## rhombohedral Lu2GaAlO6 (lutetium gallium aluminum oxide) (space group R3)
PBE0@PBE results
calculated smallest direct gap: 6.685 eV

## Ba2BiSbO6 (space group Fm-3m), +2% uniaxial strain along [111]
HSE06@PBE results
calculated electronic band gap: 2.58 eV